[r2SCAN] BP (space group F-43m) doped with Si to 1.3×10²¹ cm⁻³ (3.12% substitution of P), periodic neutral impurities, r2SCAN lattice of the undoped host, spin-orbit coupling neglected (remark: not checked against measurements): valence band maximum minus Fermi energy for the pristine crystal with an equal number of holes in the rigid-band picture = 0.357 eV, density of states at EF with the host bands unperturbed and EF shifted to give the same hole concentration = 5.9e+21 per eV per cm³
[G0W0@ωB97X-D3(BJ)//ωB97X-D3(BJ)] gaseous ZnMe(OiPr), name: isopropoxo(methyl)zinc (remark: not checked against measurements): binding energy of occupied level 8, counted from the highest, with levels of like energy grouped = 14.6 eV, binding energy of occupied level 9, counted from the highest, with levels of like energy grouped = 15.0 eV, binding energy of occupied level 10, counted from the highest, with levels of like energy grouped = 15.8 eV, binding energy of occupied level 11, counted from the highest, with levels of like energy grouped = 17.0 eV, binding energy of occupied level 12, counted from the highest, with levels of like energy grouped = 17.1 eV, binding energy of occupied level 13, counted from the highest, with levels of like energy grouped = 19.2 eV
[PBEsol ΔSCF on r²SCAN+rVV10 geometries] non-crystalline Al2O3 carrying 7.2 fluorine atoms per nm² of surface, O atom (bonded to C; one of 5 alike) of intact adsorbed W(CO)6, adsorbate coverage of 0.90 per nm² (remark: its lab check passed, but had no case like this; one small patch, and a learned potential made the glass; the surface is metastable, as it has a lower form): EB(O 1s) (adsorbate-free surface E_vac = 0, calibrated to one experimental line) = 540.04 eV, O 1s binding energy shift relative to the substrate peak = 2.30 eV
[HISS] InGaZnO4 (P2/m), Sn on Ga's site next to a vacancy of In, with its cations ordered, on the In site with 6 O neighbours at a mean 2.19 Å, net spin 2 μB at charge 0 and 1 μB at charge -1 (remark: one charge is never the lowest (negative U); the same atoms are lower as another defect): offset ΔQ of the potential energy curve minima for charge states 0 and -1 = 3.17 amu^½ Å, maximum atomic displacement between charge states 0 and -1 = 0.21 Å
[r²SCAN-D4/SMD//B3LYP-D4 with no outer waters] the aqueous conversion of [MoO2(C2HO4)(C2H2O4)(C2O4)]⁻ (distorted octahedral, singlet, ligand bound by 4 carboxyl O, protonated at carboxyl O ×3) to [MoO2(C2HO4)3(H2O)]⁻ (octahedral, singlet, ligand bound by 3 carboxyl O, protonated at carboxyl O ×3), balanced by liquid water; ligand, in any protonation state: oxalate (remark: not checked against measurements): standard Gibbs energy change at 25 °C = 16.8 kJ mol⁻¹
[r²SCAN + a Boltzmann size-effect model] CaAg2 (Imma), grain-boundary-free, perfectly rough surfaces (p = 0), orientationally averaged (remark: not checked against measurements; its bulk resistivity comes from a calculation that missed its lab check): square-wire resistivity at 295 K and 5 nm linewidth = 39.7 μΩ cm, square-wire resistivity at 295 K and 10 nm linewidth = 23.8 μΩ cm, square-wire resistivity at 295 K and 20 nm linewidth = 15.7 μΩ cm, square-wire resistivity at 295 K and 50 nm linewidth = 10.8 μΩ cm
[ωB97M-V//ωB97X-D3(BJ)] gas-phase dissociation MnCp(CO)(PH3)⁺ → MnCp(CO) + PH3⁺ (remark: not checked against measurements; a ground state's spin is unsure): E_diss at 0 K = 4.64 eV
[HSE06] polar orthorhombic (Pca21) HfO2 with Ca on 3.12% of the cation sites and Ta on 6.25% of the cation sites, stress-free, one quasi-random Hf29Ta2CaO64 cell (remark: not checked against measurements): a = 5.248 Å, cell parameter b = 5.032 Å, unit-cell dimension along the c axis = 5.064 Å